Within PBEsol on rescaled r2SCAN geometries, oxygen at an interstitial site in C1 Nb1 (Fm-3m) (another low site, O takes a site of C and pushes that atom out, O next to 6 Nb and 1 C, host C displaced off the lattice sites, 0.36 Å from the nearest ideal C site) (remark: not checked against measurements) is found to have a relative energy (above r2SCAN's most stable site, which has O next to 6 Nb and 1 C, host C displaced off the lattice sites; without zero-point energy) of 0.27 eV.